1. AlN (F-43m), +1.6% [111] uniaxial strain: DFT-PBE E(ε) − E(0) 3.410 meV/atom, longitudinal stress in uniaxial tension (+) or compression (−) 6.430 GPa
2. BN, two-dimensional (2D) nanosheet, biaxial in-plane strain ε = +0.8%: DFT-PBE E(ε) − E(0) 3.714 meV/atom, avg. in-plane σ_2D (tension > 0) 2.692 N/m